Computed values

formula	symmetry	case	functional	remark	distance between the Si-O neighbours that the load stretches most (at 23% biaxial strain) [Å]
silicon dioxide (SiO2)	P3121, No. 152	α-quartz phase, (10-10) biaxial tension with equal in-plane strains, zero out-of-plane normal stress	r²SCAN	past the peak, where the crystal may have given way	2.442